First-principles data

formula & symmetry & theory & interband imaginary permittivity ε″ at 0.5 eV & interband imaginary permittivity ε″ at 0.75 eV & interband imaginary permittivity ε″ at 1 eV & interband imaginary permittivity ε″ at 1.25 eV & interband imaginary permittivity ε″ at 1.5 eV & interband imaginary permittivity ε″ at 2 eV \\
\hline
MgAg$_2$In$_2$ & P$\bar{3}$m1, #164 & r2SCAN & 15 & 9.9 & 21 & 23 & 29 & 41 \\